Simulation summary

crystal & space group & case & theory & remark & result & lab value \\
\hline
Ba2SnPbO6 & P4/mmm & - & GGA-PBE & - & E$_f$ -1.9 eV per atom & - \\
w-AlN & - & - & HSE06@PBE & - & theoretical lowest direct bandgap 5.356 eV & band gap = 6.28 eV (wurtzite, 300 K) \\
HgCdCl$_4$ & P$\bar{4}$m2 & - & PET-OMat-S+D3(BJ) (machine-learned potential) & - & E$_f$ -1.0 eV per atom & - \\
InCu & Pm$\bar{3}$m & - & GGA-PBEsol & - & theoretical bandgap 0.0 eV & - \\
SnCdCu$_2$O$_4$ & C2/m & -2% (001) biaxial strain & GGA-PBEsol & doubtful & longest Cu bond length in the first coordination shell 1.831 Å & - \\
2H-WS$_2$ & P6$_3$/mmc & - & DFT-LDA & - & Hill-averaged shear modulus G$_H$ 51.24 GPa; Young's modulus E in the Hill approximation 122.7 GPa; relative total energy (R3m phase taken as zero) -0.73 meV per atom; Voigt-Reuss-Hill Poisson ratio ν$_{VRH}$ 0.197 & WS2 (P63/mmc): Young's modulus = 302.4 GPa (monolayer) \\
Sb$_2$SeTe$_2$ & - & sheet, under an in-plane biaxial strain of +4.8% & PW91 & - & lowest zone-centre optic mode frequency (negative when imaginary) 39.76 cm⁻¹ & - \\
EuMg$_3$Ge$_3$ & Cmcm & - & PBE+U & - & magnetic moment per atom 1.0 μB per atom & - \\
MoZrN$_2$ & R$\bar{3}$m & at p = 5 GPa & GGA-PBEsol & - & volume 11 Å³/atom & - \\
CaCl2 & Fm-3m & +1% biaxial strain in the (001) plane & AM05 & - & static relative permittivity 12 & unstrained CaCl2 (deformed rutile, Pnnm): static permittivity = 10.5 \\
Zn$_3$CdMg$_2$O$_6$ & Cm & - & r²SCAN & - & electron band mass 0.25 mₑ & - \\
InS & C2/m & - & GGA-PBEsol & doubtful: it includes the strain energy of another functional's geometry & relative total energy (P63/mmc phase taken as zero) -5.11 meV per atom & - \\
Sn$_2$LaKSe$_6$ & P4/mmm & - & PW91 & - & volume 31 Å³/atom & - \\
Hf2TiSnS8 & - & sheet, +3.2% biaxial strain in its plane & WC & - & E(ε) − E(0) 19.34 meV per atom; average in-plane stress (tensile positive) 2.599 N/m & - \\
In$_2$CdGe$_2$ & I4$_1$/amd & - & rSCAN & - & electronic density of states near the Fermi level (within about 0.2 eV) 0.414 states/eV per atom & - \\
β-AlCo & - & - & GGA-PBE & - & electronic density of states near the Fermi level (within about 0.2 eV) 0.447 states/eV per atom; mean Fermi velocity ⟨v$_F$⟩ 3.031 10⁵ m/s; maximum spin magnetic moment on a single atom 0.000 μB & - \\